DFT results

* α-quartz SiO₂(101̄0) covered with vicinal silanols at a density of 7.6 nm⁻², band of the antisymmetric deformation of CH3 bonded to Si (6 modes per cell) at the reacting site after the step O-H* + SiMe3(NMe2) → O-SiMe3* + HNMe2, cell area 1.3 nm²: rev-vdW-DF2 (remark: such values missed their lab check in r2SCAN+rVV10; the product may have lower forms) intensity-weighted ⟨ν̃_harm⟩ 1414 cm-1